Computed values

HSE06-D3//r2SCAN+rVV10 run on SiF2 adsorbed on amorphous SiO2 with 4.1 OH per nm², coverage 0.69 per nm², intact (remark: the same calculation in r2SCAN+rVV10 missed its lab check; one small patch, and a learned potential made the glass; the surface is metastable, as it has a lower form; at best metastable, as a reacted form is lower in r2SCAN+rVV10) finished: E_ads (negative for stable adsorption) = -0.81 eV